Calculated properties

pyrite-type GeN2, (001) facet, 9.4 Å thick by r2SCAN => electron affinity 3.7 eV
NaMg2AlSe4 in I-42m, (100) facet, 9.4 Å thick by SOGGA => electron affinity 3.9 eV
InCu3O2 in Cmce, (110) surface, 11.4 Å film by GAM => electron affinity 3.8 eV
K2NaGaAs2, (010)-cut slab, slab thickness of about 7 Å by vdW-DF-cx => electron affinity 0.7 eV
KAuS3 in C2/c, (001) facet, 13.8 Å thick by r2SCAN => electron affinity 3.0 eV
SnO2 in P-3m1, sheet, 2 layers by r2SCAN => electron affinity 5.7 eV [measured: SnO2 (P42/mnm): electron affinity 4.8 eV]
MnIrCl6 in C2, two-dimensional structure, 1 layer thick by r²SCAN+rVV10 => electron affinity 6.5 eV
BiSe2 in C2/m, sheet, 2 layers by rVV10 => electron affinity 4.2 eV
ordered W0.2Mo0.8SSe in Cm, two-dimensional structure, 1 layer thick by optB88-vdW (remark: doubtful) => electron affinity 4.2 eV
Cd2Hg2ZnSe5 in I-4m2, (100) surface, 4.2 Å film by PBEsol => electron affinity 4.0 eV
MgBe2Zn2S5 in R3m, (11-20) facet, 3.7 Å thick by HSE06 => electron affinity 2.8 eV
beta-SrHN, (001) facet, 11.1 Å thick by r2SCAN => electron affinity 1.0 eV